DFT results

r2SCAN meta-GGA predicts that AlIr2Mg2(010) (space group Immm, No. 71) (11.1 Å thick film) has a density of states N(E) averaged over approximately EF ± 0.2 eV of 0.425 states/eV per atom.

HISS predicts that AlNbNiRu(110) (space group F-43m, No. 216) (10.7 Å thick film) has a density of states N(E) averaged over approximately EF ± 0.2 eV of 0.536 states/eV per atom.

r2SCAN+rVV10 gives MnNb2Ta2(101) (space group I4/mmm, No. 139) (12.4 Å thick film) a density of states N(E) averaged over approximately EF ± 0.2 eV of 0.854 states/eV per atom.

r2SCAN meta-GGA predicts that iron monoboride(100) (space group Cmcm, No. 63) (8.5 Å thick film) has a density of states N(E) averaged over approximately EF ± 0.2 eV of 0.529 states/eV per atom, a DOS spin polarization near EF of -42.27 % and a max. atomic spin moment ms of 2.375 μ_B.

GGA-PBEsol predicts that Co2Sc3Zr2(001) (space group C2/m, No. 12) (14.9 Å thick film) has a density of states N(E) averaged over approximately EF ± 0.2 eV of 1.314 states/eV per atom.

r2SCAN+D3(BJ) gives a 2D form of Se6TaZr2 (space group C2/m, No. 12) (2 ML) a density of states N(E) averaged over approximately EF ± 0.2 eV of 0.336 states/eV per atom.

GGA-PBEsol predicts that Ta6Zn7(10-11) (space group R-3m, No. 166) (12.8 Å thick film) has a density of states N(E) averaged over approximately EF ± 0.2 eV of 0.744 states/eV per atom.

r2SCAN+SOC predicts that S3Zr2(010) (space group C2/m, No. 12) (10.7 Å thick film) has a density of states N(E) averaged over approximately EF ± 0.2 eV of 0.462 states/eV per atom.

DFT-LDA predicts that a film with its surfaces parallel to the (10-10) planes of AuScSn (around 8 Å in thickness, indices relative to the ordered structure's axes) has a density of states N(E) averaged over approximately EF ± 0.2 eV of 0.696 states/eV per atom.

HISS predicts that Al6CoGe2(10-10) (space group P-62m, No. 189) (17.2 Å thick film) has a density of states N(E) averaged over approximately EF ± 0.2 eV of 0.200 states/eV per atom.

GGA-PBEsol gives IrRuScZr(110) (space group F-43m, No. 216) (11.4 Å thick film) a density of states N(E) averaged over approximately EF ± 0.2 eV of 0.710 states/eV per atom.

rev-vdW-DF2 gives Al2CuIr(110) (space group Cmme, No. 67) (6.4 Å thick film) a density of states N(E) averaged over approximately EF ± 0.2 eV of 0.488 states/eV per atom.